Computed values

Compound, Case, Theory, Remark, Hf 4f7/2 relative binding energy (substrate line set to zero) [eV]
pristine (001) facet of m-HfO₂, "surface Hf atom (bonded to 5 O, and to F of the adsorbate; 0.9 Å below the adsorbate-free surface's top heavy atom; one of 3 alike) beside reacted ClF3 (split into ClF (on O) and 2 × F (on Hf)), surface concentration Γ = 0.95 nm⁻²", PBEsol ΔSCF on r²SCAN+rVV10 geometries, "its lab check passed, but had no case like this; the surface is metastable, as it has a lower form; other products may be lower; less sure for a transition metal in a compound", 0.19